Calculated properties

Within detailed balance with unit sticking on rev-vdW-DF2, CH3CH2CH3/Mo(321) (remark: this method missed its lab check on binding energies) is found to have a log10 of the desorption rate constant in s⁻¹ (200 °C) of 11.1, a log10 of the desorption rate constant in s⁻¹ (300 °C) of 11.9 and a log10 of the desorption rate constant in s⁻¹ (400 °C) of 12.5.

atomic F adsorbed on Al/Rh-terminated RhAl(110) was studied in detailed balance with unit sticking on r2SCAN+rVV10//rev-vdW-DF2 (remark: the same calculation in rev-vdW-DF2 missed its lab check on binding energies), where its log10 of the desorption rate constant in s⁻¹ (200 °C) equals -34.2, its log10 of the desorption rate constant in s⁻¹ (300 °C) equals -25.8 and its log10 of the desorption rate constant in s⁻¹ (400 °C) equals -19.9.

AlH2Cp adsorbed on Al/Ni-terminated NiAl(110) was studied in detailed balance with unit sticking on r2SCAN+rVV10//rev-vdW-DF2 (remark: the same calculation in rev-vdW-DF2 missed its lab check on binding energies; some starts fell apart, so it may be short-lived), where its log10 of the desorption rate constant in s⁻¹ (200 °C) equals -9.4, its log10 of the desorption rate constant in s⁻¹ (300 °C) equals -4.9 and its log10 of the desorption rate constant in s⁻¹ (400 °C) equals -1.7.

Within detailed balance with unit sticking on optB88-vdW//rev-vdW-DF2, CH2CHCHCH2 adsorbed on the Si-terminated C54 TiSi2(111) surface (remark: the same calculation in rev-vdW-DF2 missed its lab check on binding energies) is found to have a log10 of the desorption rate constant in s⁻¹ (200 °C) of 5.7, a log10 of the desorption rate constant in s⁻¹ (300 °C) of 7.8 and a log10 of the desorption rate constant in s⁻¹ (400 °C) of 9.3.

Within detailed balance with unit sticking on r2SCAN+rVV10//rev-vdW-DF2, IrO2/Ir(211) (remark: the same calculation in rev-vdW-DF2 missed its lab check on binding energies) is found to have a log10 of the desorption rate constant in s⁻¹ (200 °C) of -45.0, a log10 of the desorption rate constant in s⁻¹ (300 °C) of -34.0 and a log10 of the desorption rate constant in s⁻¹ (400 °C) of -26.3.

Within detailed balance with unit sticking on optB88-vdW//rev-vdW-DF2, SiH2I2 adsorbate on NiSi2(111), Si-terminated (remark: the same calculation in rev-vdW-DF2 missed its lab check on binding energies) is found to have a log10 of the desorption rate constant in s⁻¹ (200 °C) of 10.5, a log10 of the desorption rate constant in s⁻¹ (300 °C) of 11.5 and a log10 of the desorption rate constant in s⁻¹ (400 °C) of 12.2.

Within detailed balance with unit sticking on rev-vdW-DF2, O2(ads) on the mixed Sc–Si termination of ScSi(010) (unit cell edges c < a < b) (remark: this method missed its lab check on binding energies; the program warned about an electronic state) is found to have a log10 of the desorption rate constant in s⁻¹ (200 °C) of -26.0, a log10 of the desorption rate constant in s⁻¹ (300 °C) of -18.7 and a log10 of the desorption rate constant in s⁻¹ (400 °C) of -13.5.

Within detailed balance with unit sticking on rev-vdW-DF2, Al(CH3CH(CH2)CH3)2Br adsorbed on Al/Sc-terminated Al3Sc(111) (remark: this method missed its lab check on binding energies) is found to have a log10 of the desorption rate constant in s⁻¹ (200 °C) of -1.3, a log10 of the desorption rate constant in s⁻¹ (300 °C) of 2.2 and a log10 of the desorption rate constant in s⁻¹ (400 °C) of 4.6.